Within revPBE, α-titanium (+1.8% shear deformation between [0001] and [1-100]) is found to have a lowest optical phonon at the zone centre (negative if imaginary) of 130.7 cm⁻¹. Within MACE-MPA-0+D3(BJ) (machine-learned potential), AlOCl (aluminum oxide chloride) (space group Pmmn, no. 59) (uniaxial strain ε = -1% along [100]) is found to have a lowest optical phonon at the zone centre (negative if imaginary) of 113.3 cm⁻¹. Within PET-OMat-S (machine-learned potential), Sn6Pb5Si (space group P1, no. 1) is found to have a lowest optical phonon at the zone centre (negative if imaginary) of 15.34 cm⁻¹. GeSi5N8 (space group Pm, no. 6) (under biaxial strain of -3.6% in the (100) plane) was studied in GGA-PBEsol, where its lowest optical phonon at the zone centre (negative if imaginary) equals 141.6 cm⁻¹, its mean electronic relative permittivity equals 4.404 and its long-wavelength refractive index (mean over directions) equals 2.099. Within r²SCAN, beta-Ge3N4 (space group P63/m) is found to have a lowest optical phonon at the zone centre (negative if imaginary) of 112.6 cm⁻¹ and a mean electronic relative permittivity of 4.772. KCd4P3 (space group R-3m) was studied in GGA-PBEsol, where its lowest optical phonon at the zone centre (negative if imaginary) equals 41.01 cm⁻¹. Within GGA-PBEsol, rhombohedral germanium(II) selenide is found to have a lowest optical phonon at the zone centre (negative if imaginary) of 76.36 cm⁻¹. Within r²SCAN, Cd4SSe3 (space group P3m1, no. 156) is found to have a lowest optical phonon at the zone centre (negative if imaginary) of 28.34 cm⁻¹. Within MACE-MPA-0 (machine-learned potential), SrSnHf2O6 (space group P4/mmm, no. 123) is found to have a lowest optical phonon at the zone centre (negative if imaginary) of -139.3 cm⁻¹. NbSTe (space group F-43m, no. 216) was studied in GGA-PBE, where its lowest optical phonon at the zone centre (negative if imaginary) equals 63.39 cm⁻¹. rhombohedral BaTiO3 (space group R3m) (+1.2% biaxial strain in the (0001) plane) was studied in rigid-ion Morse (force field) (remark: doubtful), where its lowest optical phonon at the zone centre (negative if imaginary) equals 182.7 cm⁻¹. HgZnSSe (space group R3m, no. 160) was studied in CHGNet 0.3.0 (machine-learned potential), where its lowest optical phonon at the zone centre (negative if imaginary) equals 33.16 cm⁻¹. LiCaSb (space group P4/nmm, no. 129) was studied in PET-OMat-S+D3(BJ) (machine-learned potential), where its lowest optical phonon at the zone centre (negative if imaginary) equals 81.79 cm⁻¹. Sn3Sb2Te6 (space group C2/m, no. 12) was studied in PET-OMAD-S (machine-learned potential), where its lowest optical phonon at the zone centre (negative if imaginary) equals -65.74 cm⁻¹. Within PBE+D3(BJ), ZrTe2 (zirconium(IV) telluride) (space group P-3m1, no. 164) (under biaxial strain of -0.75% in the (0001) plane) is found to have a lowest optical phonon at the zone centre (negative if imaginary) of 100.9 cm⁻¹. InBP2 (space group P-4m2) was studied in SevenNet-0 (machine-learned potential), where its lowest optical phonon at the zone centre (negative if imaginary) equals 133.2 cm⁻¹.